First-principles data

| Compound | System | Method | Remark | Result |
|---|---|---|---|---|
| ZnTe (F-43m) with 6.25% of the Te atoms replaced by N (1.1×10²¹ cm⁻³) | without spin-orbit coupling, r2SCAN+rVV10 cell size and shape kept as before doping, periodically spaced neutral dopants | DFT (r2SCAN) | not checked against measurements | energy of the conduction valley at L relative to the band edge (undoped host) 0.355 eV |
| SiGe (F-43m) with Se replacing 1.56% of the Si atoms (3.7×10²⁰ cm⁻³) | alloy with chemical order, periodic uncharged dopants, r2SCAN-optimized lattice of the undoped material, site-symmetry group -43m, spin-orbit effects ignored | HSE06 on r2SCAN geometries | not checked against measurements; its carriers are neither clearly free nor bound | energy of the conduction valley at L relative to the band edge (undoped host) 0.427 eV |
| GaSb (F-43m) with Bi replacing 3.12% of the Sb atoms (5.5×10²⁰ cm⁻³) | without spin-orbit coupling, r2SCAN+rVV10 cell size and shape kept as before doping, periodically spaced neutral dopants | TASK on r2SCAN geometries | not checked against measurements | energy of the conduction valley at L relative to the band edge (undoped host) 0.225 eV; change on doping in the energy of the conduction valley at L relative to the band edge 0.019 eV; energy of the conduction valley at 0.81 of the way from Γ to X relative to the band edge (undoped host) 0.684 eV; change on doping in the energy of the conduction valley at 0.81 of the way from Γ to X relative to the band edge 0.037 eV |
| GaSb (F-43m) with Sc replacing 3.12% of the Ga atoms (5.5×10²⁰ cm⁻³) | without spin-orbit coupling, r2SCAN+rVV10 cell size and shape kept as before doping, periodically spaced neutral dopants | LAK on r2SCAN geometries | not checked against measurements | energy of the conduction valley at L relative to the band edge (undoped host) 0.126 eV; change on doping in the energy of the conduction valley at L relative to the band edge -0.021 eV; energy of the conduction valley at 0.81 of the way from Γ to X relative to the band edge (undoped host) 0.455 eV; change on doping in the energy of the conduction valley at 0.81 of the way from Γ to X relative to the band edge -0.101 eV |
| GaP (F-43m) with S on 3.12% of the P sites (7.7×10²⁰ cm⁻³) | periodic array of neutral dopants, at the undoped r2SCAN lattice, no spin-orbit coupling | HSE06 on r2SCAN geometries | not checked against measurements | energy of the conduction valley at L relative to the band edge (undoped host) 0.240 eV; change on doping in the energy of the conduction valley at L relative to the band edge 0.047 eV; energy of the conduction valley at Γ relative to the band edge (undoped host) 0.508 eV; change on doping in the energy of the conduction valley at Γ relative to the band edge 0.000 eV |
| ZnTe (F-43m) with P replacing 3.12% of the Te atoms (5.6×10²⁰ cm⁻³) | without spin-orbit coupling, r2SCAN+rVV10 cell size and shape kept as before doping, periodically spaced neutral dopants | DFT (r2SCAN) | not checked against measurements | energy of the conduction valley at L relative to the band edge (undoped host) 0.355 eV; change on doping in the energy of the conduction valley at L relative to the band edge 0.022 eV |
| AlSb (F-43m) with S replacing 3.12% of the Sb atoms (5.4×10²⁰ cm⁻³) | without spin-orbit coupling, r2SCAN+rVV10 cell size and shape kept as before doping, periodically spaced neutral dopants | HSE06 on r2SCAN geometries | not checked against measurements; its carriers are neither clearly free nor bound | energy of the conduction valley at L relative to the band edge (undoped host) 0.191 eV; energy of the conduction valley at Γ relative to the band edge (undoped host) 0.527 eV |
| GaAs (F-43m) with Zr replacing 1.56% of the Ga atoms (3.4×10²⁰ cm⁻³) | neutral dopants in a periodic supercell, undoped r2SCAN lattice parameters, without SOC | TASK on r2SCAN geometries | not checked against measurements | energy of the conduction valley at L relative to the band edge (undoped host) 0.338 eV; change on doping in the energy of the conduction valley at L relative to the band edge -0.011 eV |